{"formula": "Rh7Au5Be10", "sg": "R-3m", "xc": "r2SCAN", "shear modulus [GPa]": 76, "Young's modulus [GPa]": 201}
{"formula": "trigonal B12 F3 Mg5 Sc10", "sg": "P31m", "xc": "r2SCAN", "shear modulus [GPa]": 59, "Young's modulus [GPa]": 141}
{"formula": "rhombohedral Be1 Mo1 N2", "sg": "R3m", "xc": "r2SCAN", "shear modulus [GPa]": 187, "Young's modulus [GPa]": 462}
{"formula": "monoclinic Au3 Hf4 K5 O12", "sg": "C2/m", "xc": "r2SCAN", "shear modulus [GPa]": 43, "Young's modulus [GPa]": 112}
{"formula": "monoclinic Cs3 Sb4 Sn2 Ta14 W8", "sg": "C2/m", "xc": "r²SCAN+rVV10", "shear modulus [GPa]": 20, "Young's modulus [GPa]": 54}
{"formula": "PbTiSnO6", "sg": "Pca21", "xc": "r²SCAN+rVV10", "shear modulus [GPa]": 76, "Young's modulus [GPa]": 199}
{"formula": "monoclinic Ir1 P2 Ru1", "sg": "P21/m", "xc": "r2SCAN", "shear modulus [GPa]": 62, "Young's modulus [GPa]": 169}
{"formula": "rhombohedral Bi3 K3 Ra1 S8 Sr1", "sg": "R-3m", "xc": "r²SCAN+rVV10", "shear modulus [GPa]": 27, "Young's modulus [GPa]": 67}
{"formula": "Pd3Pb3Bi4", "sg": "R-3", "xc": "r²SCAN+rVV10", "shear modulus [GPa]": 12, "Young's modulus [GPa]": 34}
{"formula": "orthorhombic Ba1 Te4 Y2", "sg": "Pnma", "xc": "r²SCAN+rVV10", "shear modulus [GPa]": 23, "Young's modulus [GPa]": 58}
{"formula": "Rh2O3(II)-type aluminum oxide", "xc": "r2SCAN", "shear modulus [GPa]": 164, "Young's modulus [GPa]": 406, "experiment": "Al2O3 (R-3c): Young's modulus 386 GPa (ceramic, sintered); Al2O3 (phase not stated): shear modulus 162 GPa"}
{"formula": "hexagonal Hf1 N3 Y2", "sg": "P63/mmc", "xc": "r2SCAN", "shear modulus [GPa]": 131, "Young's modulus [GPa]": 323}
{"formula": "BaScSi", "sg": "P4/nmm", "xc": "r²SCAN+rVV10", "shear modulus [GPa]": 19, "Young's modulus [GPa]": 50}
{"formula": "hexagonal Al1 As2 Ga1", "sg": "P63mc", "xc": "r²SCAN+rVV10", "shear modulus [GPa]": 45, "Young's modulus [GPa]": 114}
{"formula": "Pt2ZrIn", "sg": "P63/mmc", "xc": "r2SCAN", "shear modulus [GPa]": 50, "Young's modulus [GPa]": 137}
{"formula": "orthorhombic Ca1 La1 O4 Y1", "sg": "Pnma", "xc": "r2SCAN", "shear modulus [GPa]": 63, "Young's modulus [GPa]": 161}
{"formula": "monoclinic As8 Ba12 Mg2 Te4 Zr1", "sg": "P2", "xc": "r²SCAN+rVV10", "shear modulus [GPa]": 19, "Young's modulus [GPa]": 48}
{"formula": "trigonal C6 Ga3 Hf9 In1 Sb1 Zr1", "sg": "P3m1", "xc": "PBEsol", "shear modulus [GPa]": 94, "Young's modulus [GPa]": 232}
{"formula": "K9Al3H4F14", "sg": "P21/c", "xc": "r2SCAN", "shear modulus [GPa]": 15, "Young's modulus [GPa]": 39}
{"formula": "monoclinic antimony triselenide (Sb2Se3)", "sg": "P21/c", "xc": "r²SCAN+D4", "shear modulus [GPa]": 13, "Young's modulus [GPa]": 31}
{"formula": "trigonal Ir1 Li1 O6 Te1", "sg": "P-31c", "xc": "r2SCAN", "shear modulus [GPa]": 32, "Young's modulus [GPa]": 83}
{"formula": "orthorhombic As2 Cd3 In3 P1 Se3", "sg": "Pmm2", "xc": "r2SCAN", "shear modulus [GPa]": 22, "Young's modulus [GPa]": 58}
{"formula": "orthorhombic Ag1 Hg1 Pd4 Y1", "sg": "Cmmm", "xc": "r2SCAN", "shear modulus [GPa]": 40, "Young's modulus [GPa]": 109}
{"formula": "monoclinic Ni2 Ta1 Te3", "sg": "P21/m", "xc": "PBEsol", "shear modulus [GPa]": 18, "Young's modulus [GPa]": 46}